compound & system & theory & distance between Au and Br [Å] \\
\hline
gaseous AuBr⁺ & doublet, cation of: gold monobromide & ωB97X-D3(BJ) & 2.368 \\